Calculated properties

F-terminated α-quartz SiO₂(0001) (9.7 F/nm²), etch step (*O)SiF3 + HF(g) + HF(g) → *OH + HF(g) + SiF4(g) (HF breaking the last Si-O back bond, with a second HF as the proton's relay; once the site has reacted with 1 HF), simulation box with 1.44 nm² in-plane area
functional: r2SCAN+rVV10
newly formed O–H bond distance in the product state: 0.97 Å